Simulation summary

C (space group Fd-3m), Ti on C's site at the coherent twin boundary on (111), charge 0; r2SCAN (remark: not checked against measurements); segregation energy at the site closest to the fault plane (negative = bound): -0.178 eV; ΔE_seg (most favorable site near the fault, negative = segregation favored): -0.478 eV; Δγ per 1% of sites (dilute random solution estimate): -6.7 mJ/m²